With DFT-PBEsol, we obtain for AlYZn₄ in P6/mmm, hexagonal a room-temperature resistivity of 15.8 uOhm cm.